[CHGNet 0.3.0 (machine-learned potential)] naquite (iron monosilicide), +1.6% [001] uniaxial strain: wavenumber of the lowest-lying optical phonon at the Brillouin zone centre (negative if imaginary) = 79.43 cm⁻¹
[PBE] Ru-Pt compound RuPt [P4/mmm, tetragonal], lattice fixed to that of FeRu: wavenumber of the lowest-lying optical phonon at the Brillouin zone centre (negative if imaginary) = 241.3 cm⁻¹
[rigid-ion Morse (force field)] cubic barium metatitanate, (001) plane strained biaxially by -1.5%: wavenumber of the lowest-lying optical phonon at the Brillouin zone centre (negative if imaginary) = 194.4 cm⁻¹
[WC] MgZnSeTe [Pmm2]: wavenumber of the lowest-lying optical phonon at the Brillouin zone centre (negative if imaginary) = 49.91 cm⁻¹